Computed values

Within r2SCAN+rVV10, orthorhombic As6 Eu5 Sn2 in Pbam is found to have an unscreened Drude ħω_p of 1.01 eV, an unscreened plasma energy (minimum over polarisation directions) of 0.65 eV, an energy of the lowest-lying plasmon of 13.81 eV, a fraction of incident sunlight absorbed by an opaque specimen of 64 %, a luminous transmittance T_lum for a 10 nm thin film of 42 % and a bandwidth of hyperbolic dispersion of 0.00 eV.

Within r2SCAN+U, orthorhombic Li1 Np1 O8 Sb2 in Cmmm is found to have a shortest Sb–O bond length of 1.98 Å, a shortest Np–O bond length of 2.06 Å and a shortest Li–O bond length of 2.11 Å.

Within DFT (r2SCAN), orthorhombic Al4 Cu1 La1 in Cmcm is found to have a 400–700 nm absorption cross section per volume of a sphere in water in the small-particle limit of 11 μm²/μm³ and a 700–1350 nm absorption cross section per volume of a sphere in water in the small-particle limit of 3.9 μm²/μm³.

Within r2SCAN+rVV10, Fr2ScTe3 in Cmcm is found to have a reflectance at 450 nm of 21 %, a reflectance at 550 nm of 17 %, a reflectance at 633 nm of 22 % and a reflectance at 650 nm of 23 %.

Within DFT (r2SCAN), tetragonal Ca1 Mg1 Y1 in P4/nmm is found to have a mean Ca Bader volume of 24.9 Å3, a mean Y Bader volume of 27.0 Å3 and a mean Mg Bader volume of 44.6 Å3.

tetragonal Al3 Fe1 Rh2 in P4/mmm was studied in DFT (r2SCAN), where its elastic constant C11 equals 304 GPa, its elastic constant C12 equals 105 GPa, its elastic constant C13 equals 114 GPa, its elastic constant C33 equals 203 GPa, its elastic constant C44 equals 125 GPa and its elastic constant C66 equals 119 GPa.

BaSr3Pb2 in Pmc21 was studied in r2SCAN shifted to the HSE06 gap, where its long-wavelength limit of the optical refractive index n∞ equals 4.03, its electronic dielectric constant equals 16.2, its index of refraction at 589 nm equals 3.36, its long-wavelength birefringence equals 0.130, its birefringence Δn at 589 nm equals 0.528 and its direct optical absorption onset E_onset at 1 μm⁻¹ equals 0.51 eV.

Sc3ZrO in P4/mmm was studied in DFT (r2SCAN), where its N(EF) equals 1.02 per eV per atom.

Within DFT (r2SCAN), orthorhombic Fe10 Sc1 Zr1 in Pmmm is found to have a scandium 3d occupation number per atom of 1.9, a DOS-weighted average of E − EF over occupied Sc 3d states of -1.83 eV, a zirconium 4d occupation number per atom of 3.1, a DOS-weighted average of E − EF over occupied Zr 4d states of -2.30 eV, an iron 3d occupation number per atom of 6.8 and a DOS-weighted average of E − EF over occupied Fe 3d states of -2.33 eV.

orthorhombic H10 N2 O6 P2 in Pccn was studied in r2SCAN + SOC, where its VB spin splitting equals 0.00 meV, its valence-band spin-splitting strength αv equals 0.00 eV Å, its spin splitting ΔCB equals 0.00 meV and its spin-splitting parameter α of the conduction band equals 0.00 eV Å.

Within hybrid DFT (HSE06), monoclinic Cu1 P1 Zn1 in C2 is found to have a calculated E_gap of 0.27 eV.

Sc2MnSi3 in P63/mmc was studied in DFT (r2SCAN), where its reflectance at 450 nm equals 47 %, its reflectance at 550 nm equals 50 %, its reflectance at 633 nm equals 46 % and its reflectance at 650 nm equals 45 %.